Simulation summary

A Ga atom (bonded to 4 O; 3.83 Å from the defect) at an O vacancy (charge +2; the missing O was bonded to 2 Ga and 1 Zn; nearest metals Ga at 2.3 Å, Zn at 2.6 Å, Ga at 3.0 Å, Ga at 3.4 Å and Zn at 3.4 Å) in amorphous InGaZnO4 was studied in DFT-r2SCAN (remark: not checked against measurements; a learned potential made the glass; without the cell's charged background, about 0.2 eV higher per unit of positive charge; with the core hole its sign may differ), where its initial-state chemical shift of the Ga 1s binding energy from its mean in the defect-free film equals 0.37 eV and its change in the atom's initial-state Ga 1s binding energy on introducing the defect equals -0.03 eV.